Simulation summary

Task: estimate the r²SCAN+rVV10 result for Y3ScCu4Ge2Si2 (Cmc21).
Answer: volume 18 Å3/atom

Q: What does r²SCAN+U+rVV10 give for W2MoO7 (P2/c)?
A: The calculated minimum vertical gap between the valence and conduction bands is 1.16 eV.

Q: What does r²SCAN+rVV10 give for CrPoI (C2/m)?
A: The maximum on-site magnetic moment is 3.40 μB, the saturation magnetization is 0.00 T and the lowest energy among non-FM spin configurations, referenced to FM is -21 meV per magnetic atom.

Q: What does r2SCAN give for Ba2ThZr4N8 (R-3m)?
A: The magnetization M is 0.0 μB/atom.

Task: estimate the r²SCAN+rVV10 result for stannic selenide (SnSe2) (Pa-3).
Answer: ρ 5.27 g cm⁻³, energy relative to competing phases 224 meV per atom, atomization energy per atom 3.18 eV atom⁻¹ and DOS at the Fermi level 0.09 per eV per atom
In the lab, SnSe2 (P-3m1) shows a cohesive energy of 3.03 eV per atom (heats of formation). In the lab, SnSe2 (trigonal, P-3m1) shows a density of 6.01 g/cm³.

Task: estimate the r²SCAN+rVV10 result for ScVMoO7 (Pnma).
Answer: E_form -2.7 eV atom⁻¹

Task: estimate the r²SCAN+rVV10 result for molybdenum oxide dichloride (MoOCl2) (C2/m) (remark: the magnetic order is undecided).
Answer: maximum on-site magnetic moment 0.34 μB, saturation magnetization 0.00 T, Fermi-level spin polarization magnitude 0.00 % and lowest energy among non-FM spin configurations, referenced to FM -4 meV per magnetic atom

Task: estimate the r²SCAN+rVV10 result for CuInZrTe4 (Pm).
Answer: E_form -0.6 eV atom⁻¹

Task: estimate the HSE06 result for ScMo2Co3Ge3 (Imm2).
Answer: calculated energy band gap 1.2 eV

Q: What does r²SCAN+U give for vanadium(III) oxide hydroxide (VO(OH)) (Pc)?
A: The E_form is -2.0 eV atom⁻¹.

Q: What does r²SCAN+rVV10 give for beta-PbO (Pbcm)?
A: The shear modulus μ is 15 GPa and the modulus of elasticity is 38 GPa.

Q: What does r²SCAN+rVV10 give for Mg2Bi (I4/mmm) (NM calculation)?
A: The volume is 25 Å3/atom.